compound & space group & theory & result \\
\hline
Ti$_{9}$W$_{4}$Co & P6$_{3}$/mmc & r²SCAN & nearest neighbours (Ti–Co) 2.40 Å; nearest neighbours (W–W) 2.62 Å; nearest neighbours (Ti–W) 2.68 Å \\
WO$_{2}$F & Pc & r²SCAN+U & nearest neighbours (W–O) 1.78 Å; nearest neighbours (W–F) 2.06 Å \\
IrCuIn2 & Amm2 & r²SCAN & nearest neighbours (Ir–Cu) 2.63 Å; nearest neighbours (Cu–In) 2.75 Å \\
Na$_{2}$MnSnS$_{4}$ & C2 & r²SCAN+rVV10 & nearest neighbours (Mn–S) 2.41 Å; nearest neighbours (Sn–S) 2.41 Å; nearest neighbours (Na–S) 2.73 Å \\